hybrid DFT (HSE06) gives Al replacing Si near the interface of SiO2 on the polar Al0.25Ga0.75N surfaces (interface 2 between Al0.25Ga0.75N (N face, (000-1)) and amorphous SiO2, 5.7 Å into the SiO2, 4 O nearest neighbours) (remark: one site in one model; this method missed its lab check) a vertical CTL from q = 0 to q = -1 with respect to the Al0.25Ga0.75N VBM of 2.13 eV, a Franck-Condon relaxation energy in charge state -1 after the vertical transition from 0 of 1.45 eV and a configuration coordinate displacement ΔQ for the 0/-1 transition of 2.9 amu^½ Å.